Calculations on Fe₂Ni in P3̄m1, trigonal with DFT (PBEsol) (remark: doubtful) yield a DOS spin polarization near EF of -51.05 %.